DFT results

La$_4$NiPt (P2$_1$/m) was studied in r²SCAN, where its relative change in magnetic moment per unit volumetric strain, (dM/M)/(dV/V) equals 5.76 and its B equals 36.4 GPa.
Within r²SCAN, YSc$_2$Ga$_9$ (P4/mmm) is found to have a mean atoms-in-molecules (AIM) basin volume for Y of 14.9 Å^3, a mean atoms-in-molecules (AIM) basin volume for Sc of 11.3 Å^3 and a mean atoms-in-molecules (AIM) basin volume for Ga of 19.4 Å^3.
SrCd(SeO$_3$)$_2$ (P2$_1$/c) was studied in r²SCAN, where its hole mass 24° off the a-axis equals 3.0 m0, its hole eff. mass (21° from [101]) equals 6.5 m0 and its effective mass of holes in the b direction equals 9.7 m0.
Ba$_{11}$Sr$_4$ (P4$_2$/mnm) was studied in r²SCAN, where its mean Bader charge on barium atoms equals 0.12 e and its mean Bader charge on strontium atoms equals -0.33 e.
Na$_3$MnTi$_2$Se$_6$ (P$\bar{1}$) was studied in r²SCAN, where its mean atoms-in-molecules (AIM) basin volume for Na equals 9.3 Å^3, its mean atoms-in-molecules (AIM) basin volume for Mn equals 12.3 Å^3, its mean atoms-in-molecules (AIM) basin volume for Ti equals 10.3 Å^3 and its mean atoms-in-molecules (AIM) basin volume for Se equals 33.1 Å^3.
Within r2SCAN+rVV10, C$_{10}$H$_{18}$FN$_7$STe (P$\bar{1}$) is found to have a mean atoms-in-molecules (AIM) basin volume for C of 9.2 Å^3, a mean atoms-in-molecules (AIM) basin volume for H of 6.2 Å^3, a mean atoms-in-molecules (AIM) basin volume for N of 16.0 Å^3, a mean atoms-in-molecules (AIM) basin volume for Te of 29.6 Å^3, a mean atoms-in-molecules (AIM) basin volume for S of 13.7 Å^3 and a mean atoms-in-molecules (AIM) basin volume for F of 17.2 Å^3.
NdTe$_2$Se (Cmcm) was studied in r2SCAN+rVV10, where its occupied Se 4p band center relative to the Fermi level equals -2.74 eV.
Within r²SCAN, La2Nb3O8S2 (Pnnm) is found to have a r2SCAN E$_g$ w/o SOC of 0.80 eV.
Within r²SCAN, SrYAgIn (F$\bar{4}$3m) is found to have an elastic tensor component C$_{11}$ of 56.3 GPa, an elastic tensor component C$_{12}$ of 43.3 GPa and an elastic tensor component C$_{44}$ of 29.8 GPa.
Within r2SCAN+U+rVV10, Na$_6$VBr$_8$ (Fm$\bar{3}$m) is found to have an average electron effective mass of 1.70 m0.
RbMnH$_3$ (P6$_3$/mmc) was studied in r²SCAN, where its electron effective mass in the ab plane equals 1.4 m0 and its m$_e$* along c equals 0.72 m0.
Within r²SCAN, IrPd$_3$Ge$_4$ (Pm) is found to have a volume-normalised absorption cross-section of a small spherical particle in water over 400–700 nm of 13 μm²/μm³ and a volume-normalised absorption cross-section of a small spherical particle in water over 700–1350 nm of 5.2 μm²/μm³.